{"formula": "a single P adatom on Pt(100)", "xc": "r²SCAN+rVV10", "distance to the nearest Pt atom (at the easiest hop's saddle) [Å]": 2.17, "height above the clean surface's outermost atom (at the easiest hop's saddle) [Å]": 1.71, "Bader charge (at the easiest hop's saddle) [e]": 0.53, "magnitude of its Hirshfeld spin moment (at the easiest hop's saddle) [μB]": 0.00}